Simulation summary

HfZr5Ga3 (P6_3/mcm, no. 193) by r²SCAN => real part of the relative permittivity at 633 nm 6.2, imaginary relative permittivity (2nk) at 633 nm 20
La6CoSn2 (Fm-3m, no. 225) by r²SCAN => real part of the relative permittivity at 633 nm -0.23, imaginary relative permittivity (2nk) at 633 nm 16
MgZrSb (P4/nmm, no. 129) by r²SCAN => real part of the relative permittivity at 633 nm 17, imaginary relative permittivity (2nk) at 633 nm 13
ZnAl4 (R-3m, no. 166) by r²SCAN => real part of the relative permittivity at 633 nm -50, imaginary relative permittivity (2nk) at 633 nm 36
YHfRhIr (F-43m, no. 216) by r²SCAN => real part of the relative permittivity at 633 nm -5.0, imaginary relative permittivity (2nk) at 633 nm 10
LaNiCuGe2 (P4/nmm, no. 129) by r²SCAN => real part of the relative permittivity at 633 nm -1.1, imaginary relative permittivity (2nk) at 633 nm 12
SrCa4Pd5 (P4/mmm, no. 123) by r²SCAN => real part of the relative permittivity at 633 nm -12, imaginary relative permittivity (2nk) at 633 nm 9.0
MgZn2-type DyTc2 by r²SCAN => real part of the relative permittivity at 633 nm -7.6, imaginary relative permittivity (2nk) at 633 nm 30
Sr10Al4Si6O (Immm) by r²SCAN => real part of the relative permittivity at 633 nm 10, imaginary relative permittivity (2nk) at 633 nm 13
Hf6InSn (P4/mmm) by r²SCAN => real part of the relative permittivity at 633 nm -9.3, imaginary relative permittivity (2nk) at 633 nm 19
ScHf2Sb (Cmcm, no. 63) by r²SCAN => real part of the relative permittivity at 633 nm 2.9, imaginary relative permittivity (2nk) at 633 nm 17
Cu2TeSe (R3m, no. 160) by r²SCAN => real part of the relative permittivity at 633 nm -5.8, imaginary relative permittivity (2nk) at 633 nm 1.8
WCoB (Pnma, no. 62) by r²SCAN => real part of the relative permittivity at 633 nm 4.3, imaginary relative permittivity (2nk) at 633 nm 32
Ca2Rh2Sn (P4/mbm, no. 127) by r²SCAN => real part of the relative permittivity at 633 nm 4.0, imaginary relative permittivity (2nk) at 633 nm 15
Fe4CoGa (P4/mmm, no. 123) by r²SCAN => real part of the relative permittivity at 633 nm -2.0, imaginary relative permittivity (2nk) at 633 nm 19
CaRh2 (P6_3/mmc, no. 194) by r²SCAN => real part of the relative permittivity at 633 nm -5.6, imaginary relative permittivity (2nk) at 633 nm 20
CaLaCo4B4 (P4/mmm) by r²SCAN => real part of the relative permittivity at 633 nm 0.00, imaginary relative permittivity (2nk) at 633 nm 14
CaRh6SiSb3 (P-6m2, no. 187) by r²SCAN => real part of the relative permittivity at 633 nm 4.1, imaginary relative permittivity (2nk) at 633 nm 19
Cu4AuGa2 (Immm, no. 71) by r²SCAN => real part of the relative permittivity at 633 nm -13, imaginary relative permittivity (2nk) at 633 nm 13
Ti2Pt9Zn (P4/mmm, no. 123) by r²SCAN => real part of the relative permittivity at 633 nm 15, imaginary relative permittivity (2nk) at 633 nm 45
LaAuAl3 (I4mm) by r²SCAN => real part of the relative permittivity at 633 nm -3.8, imaginary relative permittivity (2nk) at 633 nm 25
Sr3Ni2Cu4P6 (Immm, no. 71) by r²SCAN => real part of the relative permittivity at 633 nm -2.0, imaginary relative permittivity (2nk) at 633 nm 7.3
Ca4RuIn (C2/c) by r²SCAN => real part of the relative permittivity at 633 nm -4.6, imaginary relative permittivity (2nk) at 633 nm 14
CaPt2Si2 (I4/mmm) by r²SCAN => real part of the relative permittivity at 633 nm -12, imaginary relative permittivity (2nk) at 633 nm 18